{"formula": "orthorhombic Zn4AuLa", "sg": "Cmcm, #63", "xc": "r2SCAN", "lightness in the CIE L*a*b* color space": 83, "colour parameter a*": 3, "b*": 3, "C*_ab": 5}
{"formula": "hexagonal SnNb4C2Se", "sg": "P-6m2, #187", "xc": "r2SCAN", "lightness in the CIE L*a*b* color space": 78, "colour parameter a*": 0.00, "b*": 10, "C*_ab": 10}
{"formula": "monoclinic ZnCuSr", "sg": "C2/m, #12", "xc": "r2SCAN", "lightness in the CIE L*a*b* color space": 84, "colour parameter a*": -2, "b*": 12, "C*_ab": 12}
{"formula": "triclinic C18H16BrS8", "sg": "P-1, #2", "xc": "r2SCAN+rVV10", "lightness in the CIE L*a*b* color space": 47, "colour parameter a*": -1, "b*": -2, "C*_ab": 3}